Calculations on an O vacancy near the interface of amorphous HfO2 on amorphous InGa3Zn2O8 (2.0 Å into the amorphous HfO2 from interface 1) with HISS (remark: one site in one model; one charge is only metastable; includes a wider rearrangement of the stack; a lower structure may be missing; the same calculation in HSE06 missed its lab check) yield a +2/+1 trap level above the valence band edge of amorphous InGa₃Zn₂O₈ of 5.98 eV and a +2/0 trap level above the valence band edge of amorphous InGa₃Zn₂O₈ of 5.39 eV.
With HSE06, we obtain for O vacancy near the amorphous Al₂O₃/amorphous InGa₃Zn₂O₈ interface (layer: amorphous Al₂O₃, distance from interface 2: 0.4 Å, bonded atoms: 2 Al + 1 Ga + 1 In) (remark: one site in one model; a metastable level; a nearby site is lower; a lower state of another sort isn't counted; this method missed its lab check) a +1/0 trap level above the valence band edge of amorphous InGa₃Zn₂O₈ of 2.74 eV, an E_c − E(+1/0), amorphous InGa₃Zn₂O₈ of 0.12 eV, a +1/0 trap level above the valence band edge of amorphous Al₂O₃ of 2.37 eV and an E_c − E(+1/0), amorphous Al₂O₃ of 3.07 eV.